{"compound": "freestanding (110)-oriented tetragonal Hf₀.₅Zr₀.₅O₂ (P42/nmc) thin film with a thickness of 6 cation layers", "system": "indices in the a, b, c = 3.6, 3.6, 5.2 Å setting, Hf/Zr alternating plane by plane, after adsorption of 2 HCl per side per 26 Å² cell", "method": "HSE06 on r2SCAN+rVV10 geometries", "remark": "not checked against measurements; it may have no barrier to the lower form; sensitive to the arrangement of H; only metastable", "absolute electrostatic potential energy difference between the vacuum regions on either side of the slab [eV]": 0.01, "change in ionization potential relative to the bare film (from the bulk VBM, averaged over both surfaces) [eV]": 0.73}